Q: What does PET-OMAD-S (machine-learned potential) give for LaAgMgIn4 (P4/mmm)?
A: The mean atomic volume is 24.6 Å^3/atom.

Task: estimate the PET-MAD-S 1.6 (machine-learned potential) result for W3Al2Si4 (C2).
Answer: bulk modulus B0 201 GPa

Task: estimate the DFT (LDA) result for MgPd5 (Cmmm).
Answer: heat of formation -0.34 eV atom⁻¹

Task: estimate the SCAN result for NbIr3 (Pm-3m).
Answer: density of states N(E) averaged over approximately EF ± 0.2 eV 0.334 states/eV per atom and Fermi velocity averaged over the Fermi surface 6.577 10⁵ m/s

Task: estimate the MACE-MPA-0 (machine-learned potential) result for Pb3GeO6 (R-3).
Answer: elastic modulus C44 38.71 GPa, Poisson's ratio from the Hill-averaged bulk and shear moduli 0.324, polycrystalline longitudinal elastic wave velocity vl 4.334 km/s, transverse sound velocity vt of the polycrystalline aggregate 2.213 km/s and Debye characteristic temperature from elastic data 307.2 K

Q: What does PBEsol+SOC give for SbRuO3 (R3c) (on the lattice of SbCrO3)?
A: The density of states N(E) averaged over approximately EF ± 0.4 eV is 0.550 states/eV per atom.

Q: What does DFT (PBEsol) give for WMoIrCo (Pmmm) (on the lattice of WMoIrPt)?
A: The lowest q = 0 optical phonon frequency ν_opt (minus sign if imaginary) is 93.10 1/cm.

Task: estimate the PET-OMat-S (machine-learned potential) result for ordered MgSe0.5Te0.5 (R-3m) (+0.5% uniaxial strain along [1-100]).
Answer: mean atomic volume 23.8 Å^3/atom